Relaxed structures from a DFT study of one triplet O2 molecule in amorphous Nb2O5

They can include metastable forms, forms that only their symmetry keeps from distorting, and reference structures, such as a clean host or a free molecule. Many lattices were held, and may come from another functional. Learned potentials proposed many of the starting structures, and made any amorphous part.

A cell of the film with one added O2 (30 Nb and 77 O atoms, net moment 2 μB), relaxed in r2SCAN+rVV10:
107
Lattice="11.51 -0.0138 0.5725 -0.0095 10.7479 0.6406 0.5719 0.6494 11.3502" pbc="T T T"
O 5.205 1.588 0.402
Nb 3.182 1.66 0.396
O 9.998 1.429 0.7
O 5.403 5.466 0.679
Nb 2.369 6.649 0.774
O 10.403 5.382 0.915
Nb 5.678 3.288 1.037
Nb 10.066 7.313 0.992
O 3.728 3.359 1.132
O 0.583 3.42 1.155
O 3.98 7.723 1.372
O 7.436 2.606 1.503
O 0.697 6.983 1.645
O 1.943 1.163 1.706
O 8.178 10.559 1.925
O 0.974 4.062 2.122
Nb 8.924 1.687 2.224
O 3.099 5.71 2.241
O 6.348 7.554 2.483
Nb 6.67 9.529 2.523
Nb 4.908 6.342 2.694
O 5.78 4.512 2.753
O 9.484 3.371 2.947
O 9.836 7.582 2.905
O 0.879 9.379 3.049
O 10.738 0.855 3.094
Nb 0.862 0.531 3.163
O 5.377 2.181 3.315
O 5.469 10.441 3.512
O 8.194 5.827 3.745
O 8.286 1.009 3.889
Nb 11.639 7.769 3.939
O 2.935 0.37 3.951
O 4.186 7.743 4.003
O 7.818 9.026 4.068
O 0.865 2.16 4.241
Nb 4.596 0.668 4.435
Nb 9.153 4.33 4.5
O 1.278 6.943 4.527
Nb 5.598 3.689 4.58
O 10.899 4.83 4.71
O 4.987 5.598 4.654
Nb 8.442 7.434 4.722
O 7.396 3.308 4.958
O 4.136 2.536 5.245
O 10.195 8.115 5.322
O 1.746 4.492 5.461
O 0.438 10.259 5.501
O 6.455 0.549 5.741
Nb 4.85 7.408 5.695
O 6.733 7.35 5.716
Nb 8.272 1.227 5.79
O 9.737 2.795 5.77
O 4.748 9.414 5.851
Nb 11.705 3.348 6.021
O 8.854 5.903 6.18
Nb 1.309 6.119 6.341
O 5.501 3.943 6.645
O 4.189 0.658 6.678
O 3.267 6.593 6.67
O 0.405 7.735 6.775
O 9.364 10.595 6.916
O 0.566 2.518 7.058
Nb 4.446 2.558 7.284
O 11.13 5.145 7.285
Nb 10.912 9.328 7.278
O 7.834 1.935 7.559
Nb 5.418 9.866 7.689
O 2.828 3.207 7.828
O 4.972 7.937 7.806
Nb 9.342 5.861 8.019
O 9.42 8.018 8.135
O 7.189 9.565 8.228
O 8.556 4.255 8.438
O 1.659 5.923 8.368
O 2.501 8.584 8.664
O 5.519 2.278 8.845
Nb 3.365 6.812 8.756
Nb 1.335 2.409 8.866
O 11.565 9.876 8.911
O 4.773 5.539 8.996
O 1.897 0.608 9.132
Nb 7.365 2.849 9.126
O 7.714 6.586 9.15
O 4.824 10.121 9.449
O 11.044 1.483 9.63
O 10.461 5.998 9.599
Nb 8.221 8.673 9.565
Nb 1.372 9.52 9.805
Nb 6.08 6.367 10.174
O 8.941 10.224 10.227
O 8.327 1.901 10.303
O 2.743 2.77 10.304
O 11.978 3.821 10.377
O 4.312 7.532 10.402
O 6.722 4.383 10.453
O 6.577 8.285 10.496
Nb 11.913 5.663 10.67
O 2.368 6.101 10.703
Nb 9.929 0.724 10.814
O 11.942 7.811 10.824
O 2.6 9.11 11.283
Nb 4.864 9.673 11.295
O 9.104 7.957 11.423
O 11.123 9.912 11.854
O 4.015 11.181 11.879
O 6.456 10.245 12.122

A cell of the film with one added O2 (30 Nb and 77 O atoms, net moment 2 μB), relaxed in r2SCAN+rVV10:
107
Lattice="11.51 -0.0138 0.5725 -0.0095 10.7479 0.6406 0.5719 0.6494 11.3502" pbc="T T T"
O 5.129 1.586 0.349
Nb 3.12 1.651 0.405
O 9.956 1.398 0.734
O 8.001 4.778 0.72
O 5.276 5.423 0.673
Nb 2.381 6.636 0.769
O 10.599 5.427 0.949
Nb 10.146 7.354 0.99
Nb 5.6 3.256 1.062
O 3.691 3.32 1.232
O 3.973 7.704 1.365
O 7.292 2.378 1.587
O 0.736 7.049 1.644
O 1.777 1.268 1.66
O 8.195 10.447 1.925
Nb 8.841 1.592 2.256
O 3.054 5.698 2.255
O 6.343 7.507 2.43
Nb 6.655 9.477 2.515
Nb 4.887 6.321 2.688
O 5.809 4.517 2.753
O 9.409 3.324 2.896
O 9.871 7.598 2.905
O 0.905 9.421 3.049
Nb 0.816 0.57 3.159
O 10.658 0.81 3.152
O 5.321 2.196 3.3
Nb 0.15 7.829 3.365
O 5.502 10.455 3.507
O 8.227 5.829 3.728
O 2.935 0.371 3.868
O 8.226 0.949 3.939
O 4.231 7.759 3.984
O 7.782 8.969 4.083
O 0.872 2.177 4.247
Nb 4.577 0.659 4.411
Nb 9.156 4.297 4.444
O 1.287 6.962 4.519
Nb 5.584 3.686 4.58
O 10.912 4.79 4.642
O 4.947 5.585 4.646
Nb 8.471 7.411 4.739
O 7.39 3.314 4.942
O 4.125 2.514 5.243
O 10.211 8.133 5.325
O 1.756 4.506 5.449
O 0.441 10.273 5.511
O 9.734 2.793 5.746
O 6.743 7.295 5.726
Nb 4.873 7.413 5.686
O 6.416 0.624 5.823
Nb 8.275 1.245 5.828
O 4.793 9.426 5.83
Nb 11.708 3.385 6.008
O 8.874 5.893 6.184
Nb 1.319 6.142 6.328
O 5.487 3.924 6.631
O 3.281 6.618 6.648
O 4.119 0.625 6.669
O 0.413 7.747 6.781
O 9.359 10.601 6.939
O 0.543 2.569 7.069
O 11.142 5.166 7.25
Nb 4.44 2.526 7.267
Nb 10.912 9.341 7.278
O 7.889 1.955 7.592
Nb 5.409 9.895 7.688
O 2.832 3.199 7.81
O 4.986 7.961 7.787
Nb 9.346 5.869 8.026
O 9.409 8.022 8.131
O 7.178 9.573 8.248
O 1.695 5.928 8.35
O 8.566 4.266 8.477
O 2.529 8.616 8.616
Nb 3.392 6.841 8.731
O 5.544 2.236 8.804
Nb 1.33 2.43 8.856
O 11.568 9.898 8.908
O 4.798 5.569 8.951
O 1.911 0.642 9.118
Nb 7.36 2.851 9.154
O 7.732 6.577 9.185
O 4.834 10.148 9.469
O 11.045 1.51 9.64
O 10.522 6.029 9.562
Nb 8.216 8.674 9.573
Nb 1.405 9.541 9.771
O 0.513 3.845 9.867
Nb 6.071 6.361 10.181
O 8.939 10.223 10.246
O 8.316 1.898 10.335
O 2.784 2.805 10.277
O 4.327 7.558 10.374
O 6.646 4.356 10.452
O 6.601 8.267 10.539
Nb 11.972 5.685 10.645
O 2.417 6.089 10.686
Nb 9.937 0.725 10.817
O 11.995 7.839 10.787
O 2.623 9.112 11.247
Nb 4.823 9.691 11.303
O 9.224 4.647 11.389
O 9.193 7.963 11.411
O 11.174 9.932 11.845
O 3.94 11.164 11.958
O 6.412 10.262 12.131

A cell of the film with one added O2 (30 Nb and 77 O atoms, net moment 2 μB), relaxed in r2SCAN+rVV10:
107
Lattice="11.51 -0.0138 0.5725 -0.0095 10.7479 0.6406 0.5719 0.6494 11.3502" pbc="T T T"
O 5.188 1.565 0.471
Nb 3.175 1.674 0.471
O 5.405 5.461 0.665
O 10.02 1.405 0.771
Nb 2.361 6.639 0.756
Nb 5.68 3.289 1.014
O 10.457 5.346 0.951
Nb 10.101 7.269 0.999
O 3.726 3.387 1.119
O 7.445 2.643 1.447
O 3.97 7.705 1.357
O 1.828 1.353 1.747
O 0.712 7.004 1.66
O 8.154 10.581 1.872
Nb 8.925 1.764 2.222
O 3.079 5.694 2.227
O 6.32 7.562 2.465
Nb 6.655 9.529 2.506
O 5.756 4.493 2.734
Nb 4.894 6.327 2.673
O 9.461 3.442 2.916
O 9.87 7.59 2.908
O 0.823 9.488 2.988
Nb 0.838 0.601 3.203
O 10.693 0.972 3.226
O 5.366 2.15 3.323
Nb 0.142 7.861 3.346
O 5.458 10.397 3.531
O 8.193 5.854 3.722
O 8.178 1.033 3.818
O 2.921 0.36 3.906
O 4.17 7.729 3.986
O 7.857 9.026 3.995
Nb 4.571 0.654 4.444
O 0.894 2.102 4.473
Nb 9.144 4.342 4.52
O 1.302 7.028 4.509
Nb 5.578 3.679 4.571
O 4.999 5.598 4.638
O 10.929 4.781 4.683
Nb 8.438 7.44 4.706
O 7.379 3.306 4.899
O 4.136 2.516 5.257
O 10.205 8.082 5.331
O 1.732 4.545 5.412
O 0.427 10.19 5.474
O 6.446 0.375 5.644
Nb 8.189 1.127 5.701
Nb 4.841 7.414 5.673
O 6.734 7.404 5.695
O 9.712 2.83 5.75
O 4.655 9.38 5.88
Nb 11.672 3.425 6.063
O 8.823 5.86 6.142
Nb 1.338 6.169 6.304
O 5.52 3.94 6.638
O 4.248 0.645 6.68
O 3.284 6.605 6.67
O 9.205 10.389 6.67
O 0.433 7.774 6.763
O 10.941 1.031 7.203
O 11.103 5.297 7.198
Nb 10.869 9.285 7.234
Nb 4.5 2.543 7.31
O 0.526 2.992 7.306
O 7.61 1.95 7.412
Nb 5.419 9.812 7.712
O 2.9 3.196 7.839
O 5.011 7.908 7.837
O 9.94 1.296 7.861
Nb 9.326 5.873 7.993
O 9.405 7.968 8.135
O 1.648 5.907 8.349
O 7.196 9.578 8.286
O 8.532 4.243 8.368
O 2.512 8.574 8.646
Nb 3.357 6.788 8.767
O 5.501 2.296 8.92
Nb 1.396 2.471 8.944
O 1.978 0.599 8.967
O 4.765 5.519 8.981
O 11.499 9.712 8.958
Nb 7.367 2.846 9.06
O 7.704 6.568 9.15
O 4.83 10.137 9.474
O 10.438 5.858 9.595
Nb 8.22 8.644 9.609
O 11.213 1.458 9.835
Nb 1.384 9.547 9.757
O 0.59 3.829 10.042
O 8.422 1.907 10.171
Nb 6.068 6.353 10.161
O 2.844 2.744 10.305
O 8.968 10.188 10.282
O 6.709 4.356 10.432
O 4.312 7.523 10.39
O 6.589 8.264 10.52
Nb 11.918 5.663 10.669
O 2.399 6.075 10.69
O 11.966 7.777 10.837
Nb 9.95 0.68 10.884
O 2.597 9.106 11.263
Nb 4.81 9.706 11.319
O 9.136 7.901 11.422
O 11.139 9.882 11.886
O 3.949 11.164 12.015
O 6.422 10.259 12.109

A cell of the film with one added O2 (30 Nb and 77 O atoms, net moment 2 μB), relaxed in r2SCAN+rVV10:
107
Lattice="11.3899 -0.5111 0.0413 -0.4884 11.5831 0.5263 0.0426 0.534 10.9137" pbc="T T T"
O 10.32 0.425 0.422
O 10.018 6.995 0.732
Nb 0.53 8.383 0.668
O 2.498 4.602 0.828
O 3.283 2.195 0.922
O 0.79 6.496 0.877
O 7.395 7.192 0.866
O 7.729 0.016 0.987
O -0.087 3.817 1.02
Nb 3.022 6.389 1.005
O 8.465 4.733 1.148
Nb 10.357 4.996 1.108
O 4.845 6.296 1.098
Nb 3.224 10.038 1.239
Nb 6.578 5.297 1.258
Nb 1.64 3.02 1.502
O 5.066 9.687 1.537
O 2.49 8.27 1.646
O 5.803 3.695 1.751
O 9.039 9.491 1.868
Nb 9.321 -0.191 1.954
O 5.595 1.133 2.119
O 0.064 8.95 2.463
O 0.727 1.5 2.621
Nb 5.801 11.038 2.665
O 2.89 10.898 2.827
O 10.493 5.293 2.975
O 2.856 6.169 3.036
O 9.119 1.238 3.09
O 2.027 3.608 3.213
O 6.561 5.835 3.155
O 8.591 7.566 3.333
Nb 5.399 2.651 3.422
O 7.352 10.341 3.65
Nb 10.1 8.531 3.776
O 4.53 4.183 4.109
O 9.998 10.461 4.053
O 7.043 2.625 4.215
Nb 0.463 0.764 4.293
O 4.076 1.524 4.267
Nb 2.773 4.987 4.38
Nb 7.263 6.809 4.543
O 5.094 10.785 4.514
O 9.854 3.422 4.707
O 5.759 8.257 4.674
Nb 3.065 10.666 4.837
Nb 10.523 5.223 4.916
O 1.124 10.821 4.904
Nb 8.805 1.914 5.003
O 0.969 5.345 5.036
O 10.734 7.266 4.973
O 3.293 8.887 5.011
O 8.565 5.702 5.235
O 7.675 0.247 5.252
O 10.355 0.819 5.38
O 1.636 1.612 5.53
O 8.161 8.586 5.631
Nb 6.767 10.097 5.591
O 3.512 6.222 5.841
Nb 4.599 7.793 6.211
Nb 3.385 1.642 6.31
O 3.08 3.742 6.285
O 6.295 6.609 6.311
O 5.344 2.115 6.549
O 3.242 11.357 6.606
O 8.171 2.385 6.775
O 10.479 4.873 6.928
O 5.397 9.51 6.92
O 10.304 9.13 7.235
O 1.064 6.868 7.433
O 3.09 8.443 7.444
O 7.683 10.112 7.538
O 5.55 4.373 7.576
Nb 3.761 4.952 7.603
Nb 8.562 8.331 7.596
Nb 6.572 2.434 7.85
O 8.518 6.391 7.928
O 1.596 5.946 8.041
O 4.657 6.656 8.079
O 3.126 1.664 8.159
O 1.419 10.545 8.198
O 6.679 0.505 8.261
Nb 6.588 6.001 8.394
O 11.191 0.07 8.486
Nb 9.573 4.574 8.48
O 7.691 4.121 8.587
O 6.816 8.031 8.612
Nb -0.309 10.223 8.849
Nb 6.189 10.21 8.91
O 10.238 2.804 8.958
Nb 2.61 9.209 8.994
O 3.308 4.172 9.176
O 9.254 8.692 9.362
O 5.497 2.588 9.532
O 0.623 8.594 9.497
O 4.367 9.926 9.473
Nb 11.183 1.423 9.748
O 10.294 5.396 9.921
Nb 3.716 2.296 9.993
O 6.379 5.733 10.175
O 2.934 7.686 10.176
O 1.454 2.441 10.291
O 7.288 10.082 10.372
O 4.067 0.54 10.543
O 1.871 10.3 10.811
O 10.728 9.823 10.884
Nb 8.679 8.924 11.287

A cell of the film with one added O2 (30 Nb and 77 O atoms, net moment 2 μB), relaxed in r2SCAN+rVV10:
107
Lattice="11.3899 -0.5111 0.0413 -0.4884 11.5831 0.5263 0.0426 0.534 10.9137" pbc="T T T"
O 10.309 0.496 0.265
Nb 0.61 8.41 0.557
O 2.843 2.125 0.682
O 10.086 7.042 0.771
O 7.588 0.265 0.947
O 0.889 6.546 0.887
O 7.429 7.344 0.867
O 2.711 4.666 1.046
O 0.012 3.916 1.131
O 8.523 4.856 1.192
Nb 3.101 6.455 1.218
Nb 10.421 5.11 1.27
Nb 6.709 5.529 1.283
O 2.531 8.492 1.333
O 4.912 6.513 1.376
O 4.791 9.922 1.546
O 5.833 3.882 1.606
Nb 1.622 3.12 1.683
O 9.008 9.69 1.669
Nb 9.208 -0.013 1.796
O 5.412 1.303 2.105
O 0.175 9.087 2.346
O 1.898 11.131 2.338
O 0.721 1.614 2.69
Nb 5.629 11.172 2.651
O 9.183 1.39 3.02
O 10.587 5.394 3.068
O 2.681 6.462 3.128
Nb 5.503 2.917 3.231
O 6.908 5.889 3.21
O 2.693 11.315 3.252
O 2.104 3.683 3.385
O 8.942 7.806 3.398
O 7.318 10.484 3.492
O 4.607 4.475 3.911
Nb 10.504 8.712 3.87
O 9.931 10.6 3.913
O 7.134 2.868 4.045
Nb 0.294 0.801 4.29
O 4.158 1.98 4.291
Nb 2.881 5.148 4.392
Nb 7.51 7.074 4.497
O 5.14 10.875 4.46
O 5.805 8.166 4.561
O 9.873 3.676 4.766
Nb 8.791 2.174 4.92
O -0.241 7.857 4.943
O 3.319 8.824 4.97
O 0.652 10.49 5.002
Nb 10.703 5.392 5.147
O 7.746 0.471 5.217
O 1.102 5.436 5.182
O 10.366 1.056 5.372
O 1.665 1.424 5.419
Nb 6.757 10.363 5.431
O 8.822 6.165 5.463
O 8.107 8.854 5.506
O 3.758 6.267 5.777
Nb 3.466 1.767 6.029
Nb 2.257 9.904 5.988
O 3.108 3.814 6.233
Nb 4.775 7.908 6.191
O 6.653 6.955 6.463
O 3.204 11.381 6.468
O 5.367 2.15 6.581
O 8.112 2.663 6.648
O 5.518 9.63 6.804
O 10.589 5.024 7.078
O 10.108 8.835 7.087
Nb 8.313 8.211 7.411
O 3.258 8.673 7.355
O 7.814 10.204 7.486
O 5.528 4.483 7.614
Nb 3.614 5.094 7.593
O 1.129 9.541 7.571
Nb 6.579 2.531 7.875
O 2.023 6.267 7.927
O 3.163 1.66 7.961
O 4.727 6.745 8.015
O 6.866 0.643 8.234
O 8.496 6.331 8.168
Nb 6.561 5.973 8.47
Nb 9.57 4.553 8.563
O 10.116 2.655 8.726
Nb 2.084 7.934 8.706
O 6.817 8.179 8.682
Nb 10.945 9.433 8.709
O 10.672 11.331 8.677
O 7.646 4.1 8.767
Nb 6.479 10.331 8.858
O 3.245 4.174 9.136
O 9.212 8.667 9.253
Nb 11.027 1.197 9.43
O 0.306 8.153 9.449
O 5.331 2.507 9.458
O 4.712 9.906 9.574
O 1.298 2.228 9.652
Nb 3.504 2.289 9.723
O 10.317 5.195 10.039
O 1.827 9.918 10.089
O 3.134 7.566 10.188
O 6.294 5.901 10.255
O 3.725 0.451 10.401
O 7.518 10.303 10.352
O 10.788 9.779 10.743
Nb 3.559 10.249 10.984
Nb 8.791 9.021 11.227

A cell of the film with one added O2 (30 Nb and 77 O atoms, net moment 2 μB), relaxed in r2SCAN+rVV10:
107
Lattice="11.3899 -0.5111 0.0413 -0.4884 11.5831 0.5263 0.0426 0.534 10.9137" pbc="T T T"
O 10.057 0.424 0.305
O 10.058 7.064 0.829
O 7.425 7.295 0.828
Nb 0.556 8.476 0.791
O 3.226 2.214 0.851
O 2.587 4.678 0.889
O 7.372 -0.052 1.04
O 0.863 6.573 0.954
O -0.031 3.906 1.103
Nb 10.409 5.076 1.213
Nb 3.043 6.43 1.196
O 4.879 6.387 1.242
O 8.52 4.856 1.253
Nb 6.634 5.418 1.254
O 2.512 8.486 1.434
O 4.946 9.692 1.407
Nb 1.651 3.038 1.543
O 5.875 3.766 1.681
Nb 8.962 -0.18 1.881
O 9.001 9.566 1.865
O 5.54 1.166 2.276
O 0.129 9.069 2.546
O 0.748 1.549 2.595
Nb 5.321 10.933 2.832
O 9.022 1.271 3.052
O 10.597 5.351 3.062
O 2.773 6.377 3.119
O 3.296 10.702 3.138
O 2.079 3.674 3.233
O 6.69 5.868 3.175
O 8.723 7.601 3.341
Nb 5.494 2.791 3.36
O 7.112 10.335 3.634
Nb 10.162 8.613 3.877
O 4.582 4.359 3.962
O 9.887 10.512 4.087
Nb 0.381 0.778 4.241
O 7.105 2.83 4.205
O 4.125 1.869 4.386
Nb 2.857 5.044 4.396
Nb 7.42 6.819 4.558
O 5.839 8.218 4.648
O 9.959 3.483 4.804
O 5.007 10.74 4.807
O 1.018 10.785 4.892
Nb 8.815 2.009 4.963
Nb 10.659 5.283 5.015
Nb 2.929 10.454 4.95
O 1.085 5.416 5.107
O 10.82 7.338 5.059
O 7.664 0.34 5.21
O 8.693 5.723 5.284
O 10.333 0.879 5.362
O 1.587 1.652 5.433
O 3.193 8.716 5.511
O 8.24 8.634 5.622
Nb 6.79 10.186 5.602
O 3.777 6.196 5.745
Nb 3.345 1.737 6.179
Nb 4.801 7.767 6.177
O 3.041 3.863 6.315
O 6.494 6.6 6.333
O 5.307 2.287 6.621
O 3.114 11.464 6.587
O 8.125 2.433 6.727
O 10.685 5.047 7.038
O 5.475 9.485 6.977
O 10.42 9.226 7.247
O 7.794 10.208 7.483
Nb 3.57 5.119 7.65
Nb 8.692 8.398 7.571
Nb 6.555 2.591 7.847
O 5.453 4.577 7.762
O 1.529 9.584 7.842
O 2.087 6.435 7.858
O 8.659 6.492 7.984
O 4.696 6.924 8.011
O 3.03 1.71 8.11
O 6.687 0.589 8.194
O 0.101 0.476 8.408
O 7.727 4.283 8.439
Nb 6.652 6.109 8.39
Nb 9.667 4.622 8.485
O 6.986 8.127 8.628
O 10.292 2.778 8.843
Nb 1.961 8.025 8.803
Nb -0.106 10.16 8.882
Nb 6.354 10.331 8.861
O 3.172 4.163 9.168
O 9.405 8.874 9.341
O 5.36 2.553 9.503
O 0.277 8.136 9.546
O 4.593 9.884 9.528
Nb 11.107 1.35 9.722
Nb 3.584 2.315 9.875
O 10.273 5.318 10.023
O 7.894 2.177 10.078
O 6.441 5.851 10.193
O 3.135 7.747 10.242
O 1.681 10.016 10.276
O 7.452 10.24 10.331
O 1.283 2.447 10.367
O 3.771 0.434 10.492
O 10.793 9.848 10.938
O 7.964 2.988 10.991
Nb 3.56 10.207 11.065
Nb 8.743 9.012 11.272

A cell of the film with one added O2 (30 Nb and 77 O atoms, net moment 2 μB), relaxed in r2SCAN+rVV10:
107
Lattice="11.3899 -0.5111 0.0413 -0.4884 11.5831 0.5263 0.0426 0.534 10.9137" pbc="T T T"
O 10.214 0.477 0.369
Nb 0.553 8.447 0.632
O 10.03 7.051 0.702
O 2.499 4.629 0.767
O 0.795 6.553 0.846
O 7.399 7.24 0.818
O 3.271 2.215 0.853
O 7.604 0.05 0.963
O -0.083 3.871 0.977
O 4.846 6.347 1.05
Nb 3.021 6.411 0.951
Nb 3.418 9.972 1.018
O 8.471 4.788 1.109
Nb 10.37 5.043 1.065
Nb 6.589 5.352 1.211
Nb 1.646 3.045 1.435
O 5.245 9.683 1.353
O 2.528 8.316 1.571
O 5.806 3.759 1.727
O 9.041 9.55 1.831
Nb 9.177 -0.154 1.888
O 5.652 1.212 2.167
O 0.09 9.015 2.417
O 0.699 1.561 2.548
O 3.341 10.802 2.726
Nb 5.651 11.045 2.694
O 10.496 5.342 2.936
O 2.83 6.205 2.979
O 9.08 1.274 3.056
O 6.573 5.905 3.105
O 2.064 3.625 3.157
O 8.593 7.634 3.303
Nb 5.434 2.751 3.415
O 7.265 10.373 3.61
Nb 10.116 8.586 3.726
O 9.96 10.494 4.042
O 4.56 4.288 4.09
Nb 0.431 0.788 4.192
O 7.068 2.729 4.228
O 4.084 1.655 4.261
Nb 2.765 5.014 4.318
Nb 7.267 6.862 4.507
O 5.083 10.837 4.592
O 9.861 3.474 4.676
O 5.745 8.295 4.654
O 1.155 10.85 4.668
Nb 3.057 10.612 4.758
Nb 10.528 5.274 4.874
O 10.746 7.322 4.926
Nb 8.817 1.959 4.958
O 0.971 5.381 4.995
O 3.263 8.845 4.962
O 7.713 0.277 5.224
O 8.573 5.755 5.19
O 10.381 0.884 5.325
O 1.627 1.563 5.461
O 8.137 8.622 5.616
Nb 6.758 10.138 5.591
O 3.505 6.235 5.812
Nb 3.377 1.641 6.215
O 3.069 3.742 6.222
Nb 4.602 7.799 6.189
O 6.296 6.629 6.276
O 5.353 2.108 6.518
O 3.208 11.348 6.506
O 8.181 2.389 6.754
O 10.477 4.924 6.89
O 5.39 9.527 6.919
O 10.283 9.176 7.191
O 1.075 6.906 7.376
O 3.114 8.47 7.408
O 5.548 4.379 7.524
Nb 3.759 4.954 7.533
O 7.664 10.141 7.534
Nb 8.546 8.364 7.575
Nb 6.576 2.44 7.804
O 8.512 6.423 7.893
O 1.598 5.974 7.975
O 4.655 6.656 8.039
O 3.136 1.676 8.097
O 1.403 10.55 8.115
O 6.641 0.506 8.243
O 11.166 0.102 8.439
Nb 9.575 4.614 8.44
Nb 6.584 6.01 8.354
O 7.69 4.155 8.539
O 6.808 8.049 8.594
Nb -0.317 10.268 8.793
O 10.235 2.844 8.916
Nb 6.164 10.219 8.906
Nb 2.57 9.208 8.954
O 3.277 4.193 9.114
O 9.267 8.722 9.332
O 5.484 2.619 9.486
O 0.612 8.622 9.451
O 4.332 9.924 9.558
Nb 11.139 1.444 9.722
Nb 3.701 2.335 9.904
O 10.293 5.441 9.882
O 6.374 5.754 10.138
O 2.911 7.668 10.108
O 1.409 2.46 10.271
O 7.317 10.12 10.317
O 4.061 0.581 10.506
O 1.911 10.306 10.718
O 10.756 9.878 10.845
Nb 8.697 8.963 11.255

A cell of the film with one added O2 (30 Nb and 77 O atoms, net moment 2 μB), relaxed in r2SCAN+rVV10:
107
Lattice="11.3899 -0.5111 0.0413 -0.4884 11.5831 0.5263 0.0426 0.534 10.9137" pbc="T T T"
O 10.177 0.36 0.279
O 10.051 7.007 0.799
O 7.44 7.231 0.814
Nb 0.589 8.48 0.849
O 7.529 -0.078 0.908
O 3.348 2.248 0.864
O 2.592 4.712 0.866
O -0.024 3.909 0.976
O 0.901 6.577 1.04
Nb 10.347 5.061 1.121
O 4.857 6.395 1.132
O 8.467 4.777 1.181
Nb 6.581 5.397 1.211
Nb 3.026 6.485 1.346
Nb 1.668 3.118 1.426
O 5.068 9.546 1.392
O 2.535 8.484 1.61
O 5.793 3.754 1.712
Nb 9.099 -0.181 1.839
O 9.028 9.481 1.885
O 5.698 1.14 2.12
O 0.752 1.623 2.547
O 0.016 8.98 2.593
Nb 5.538 10.892 2.659
O 3.441 10.845 2.868
O 9.05 1.261 2.986
O 10.487 5.286 2.968
O 2.011 3.709 3.176
O 6.496 5.8 3.181
O 2.955 6.25 3.2
Nb 5.467 2.657 3.281
O 8.451 7.532 3.274
O 7.262 10.321 3.56
Nb 9.898 8.598 3.749
O 9.968 10.523 4.029
Nb 0.461 0.845 4.186
O 4.079 1.418 4.199
O 7.05 2.679 4.167
O 4.437 4.001 4.177
Nb 2.764 4.883 4.511
O 5.82 8.275 4.542
O 9.906 3.43 4.643
Nb 7.252 6.738 4.558
O 5.189 10.828 4.638
O 1.225 10.986 4.735
Nb 3.149 11.022 4.672
Nb 8.823 1.946 4.913
Nb 10.506 5.235 4.919
O 10.503 7.233 4.891
O 0.97 5.422 4.992
O 7.784 0.256 5.221
O 8.516 5.591 5.24
O 10.386 0.889 5.314
O 3.367 9.132 5.301
O 1.646 1.72 5.447
Nb 6.857 10.116 5.548
O 8.28 8.605 5.55
O 3.629 6.249 5.744
O 1.127 8.56 5.651
Nb 4.582 7.918 5.97
Nb 3.332 1.694 6.367
O 2.869 3.927 6.42
O 6.339 6.749 6.39
O 1.224 7.688 6.505
O 5.279 2.401 6.606
O 8.187 2.426 6.685
O 3.195 11.52 6.721
O 10.588 4.902 6.929
O 5.527 9.516 6.898
O 10.54 9.096 7.266
Nb 8.8 8.389 7.522
O 7.867 10.113 7.471
Nb 3.357 5.22 7.734
Nb 6.618 2.38 7.81
O 5.248 5.025 7.839
O 8.675 6.455 7.872
O 3.965 7.44 7.876
O 6.743 0.501 8.102
O 1.687 9.721 8.086
O 3.03 1.692 8.212
O 7.675 4.203 8.406
Nb 9.633 4.512 8.427
Nb 6.733 6.115 8.358
O 1.812 6.191 8.419
O 0.182 0.439 8.46
O 6.932 8.064 8.632
Nb 2.262 8.009 8.739
Nb 6.334 10.154 8.815
O 10.29 2.712 8.858
Nb -0.016 10.071 8.97
O 3.254 4.093 9.201
O 9.419 8.757 9.328
O 5.551 2.625 9.47
O 4.597 9.919 9.531
Nb 11.227 1.331 9.714
O 0.484 8.296 9.696
O 10.228 5.323 9.918
Nb 3.767 2.334 9.965
O 6.441 5.833 10.171
O 7.438 10.144 10.285
O 1.385 2.449 10.414
O 3.114 8.038 10.378
O 4.101 0.473 10.469
O 1.675 10.34 10.649
O 10.731 9.801 10.966
Nb 3.571 10.194 11.138
Nb 8.753 8.959 11.236
